First-principles data

We ran r²SCAN shifted to the HSE06 gap on Sc$_{3}$O$_{3}$N [P2$_{1}$/m, no. 11] and found that its calculated optical absorption onset relative to E$_{g}$ is 0.72 eV, its direct optical absorption onset E$_{onset}$ at 10 μm⁻¹ is 3.48 eV, its direct optical absorption coefficient α at λ = 589 nm is 0.00 per μm and its ideal solar cell efficiency for a 0.5 μm thick absorber with direct absorption only is 3.7 %.